DFT results

Formula, Symmetry, System, Functional, Average volume per atom [Å³ per atom]
NiAg2CuAl4, P3m1, -, r2SCAN-L, 15.1
HfZrTa2NbC5, Imm2, +1.5% biaxial strain in the (001) plane, r2SCAN meta-GGA, 12.0